Simulation summary

Task: estimate the transition-state theory on rev-vdW-DF2//r²SCAN+rVV10 (no better than guessing on published processes) result for the initial uptake of tricarbonyl(trimethylenemethane)ruthenium after the inhibitor (dimethylamino)trimethylsilane (100 Pa; a layer with a one-molecule gap in each cell wherever it stays) on bare Ru(0001) vs. a-SiO2 (4.1 OH/nm²) (precursor partial pressure 10 Pa) (remark: this method missed its lab check on sticking probabilities; first steps on ideal surfaces, not a film's selectivity; one patch of a glass that a learned potential made; the reference surface relaxed to a lower form; the slab has a lower form; this approach missed its lab check on selectivity; uptake on Ru(0001) may be too high; uptake on SiO2 is rough).
Answer: orders of magnitude by which uptake on Ru(0001) is faster than on SiO2 at 150 °C 20.2